Compound	Symmetry	Functional	Remark	Density of states within about 0.2 eV of the Fermi energy [states/eV per atom]
Au8Ge	I4/mmm, No. 139	r2SCAN+SOC	doubtful	0.311